[r2SCAN] Si: silicon with 1 F, 3 Si and 1 H added, in charge state +2, structure dc8a3d: total energy change from the initial state = 0.08 eV
[PBEsol] HfO2: monoclinic HfO2 with 2 F and 1 Ti added, and 1 Hf and 1 O removed, structure aa2501: total energy change from the initial state = -0.77 eV